DFT results

compound; symmetry; functional; result
Y4NiPd3; Pm, no. 6; r2SCAN meta-GGA; "absorptive part of the interband relative permittivity at 0.5 eV 45; absorptive part of the interband relative permittivity at 0.75 eV 47; absorptive part of the interband relative permittivity at 1 eV 33; absorptive part of the interband relative permittivity at 1.25 eV 25; absorptive part of the interband relative permittivity at 1.5 eV 21; absorptive part of the interband relative permittivity at 2 eV 16"
LaPdPt2Ga2; P-3m1, no. 164; r2SCAN meta-GGA; "absorptive part of the interband relative permittivity at 3 eV 8.8; absorptive part of the interband relative permittivity at 5 eV 8.2"
W3CoB4; Pmm2; r2SCAN meta-GGA; "absorptive part of the interband relative permittivity at 3 eV 16; absorptive part of the interband relative permittivity at 5 eV 13"
Pd2Cu9Au; P4/mmm; r2SCAN meta-GGA; "absorptive part of the interband relative permittivity at 3 eV 8.8; absorptive part of the interband relative permittivity at 5 eV 5.2"
BaAuGe; P-6m2, no. 187; r2SCAN meta-GGA; "absorptive part of the interband relative permittivity at 3 eV 3.2; absorptive part of the interband relative permittivity at 5 eV 7.2"
SrMgAgGa2; Imm2; r2SCAN meta-GGA; "absorptive part of the interband relative permittivity at 0.5 eV 36; absorptive part of the interband relative permittivity at 0.75 eV 24; absorptive part of the interband relative permittivity at 1 eV 17; absorptive part of the interband relative permittivity at 1.25 eV 17; absorptive part of the interband relative permittivity at 1.5 eV 19; absorptive part of the interband relative permittivity at 2 eV 20"
Ca2Zn4GeSi3; P-4m2, no. 115; r2SCAN meta-GGA; "absorptive part of the interband relative permittivity at 3 eV 23; absorptive part of the interband relative permittivity at 5 eV 6.8"
Hf2C; R-3m, no. 166; r2SCAN meta-GGA; "absorptive part of the interband relative permittivity at 0.5 eV 25; absorptive part of the interband relative permittivity at 0.75 eV 27; absorptive part of the interband relative permittivity at 1 eV 23; absorptive part of the interband relative permittivity at 1.25 eV 22; absorptive part of the interband relative permittivity at 1.5 eV 18; absorptive part of the interband relative permittivity at 2 eV 16"
ZnGa3Al; P-1; r2SCAN meta-GGA; "absorptive part of the interband relative permittivity at 3 eV 9.9; absorptive part of the interband relative permittivity at 5 eV 1.6"
ordered Ba0.5Ca0.5Ga2; Imm2, no. 44; r2SCAN meta-GGA; "absorptive part of the interband relative permittivity at 3 eV 21; absorptive part of the interband relative permittivity at 5 eV 4.7"
Rb2Po5; C2/m; r²SCAN+rVV10; "absorptive part of the interband relative permittivity at 3 eV 8.8; absorptive part of the interband relative permittivity at 5 eV 4.1"
Ag4Zn5Ga2; P2/m, no. 10; r2SCAN meta-GGA; "absorptive part of the interband relative permittivity at 0.5 eV 105; absorptive part of the interband relative permittivity at 0.75 eV 67; absorptive part of the interband relative permittivity at 1 eV 67; absorptive part of the interband relative permittivity at 1.25 eV 57; absorptive part of the interband relative permittivity at 1.5 eV 40; absorptive part of the interband relative permittivity at 2 eV 24"